Computed values

At the r2SCAN level, near-interface H interstitial in SiO2/Si(001) (2.7 Å into the amorphous SiO2 from interface 1, bonded to 1 O at charge +1, bonded to 1 Si at charge -1) (remark: one site in one model; one charge is only metastable; its depth differs with its charge; the same calculation in HSE06 missed its lab check) shows a thermodynamic transition level ε(+1/0) relative to the Si valence band maximum of 1.07 eV.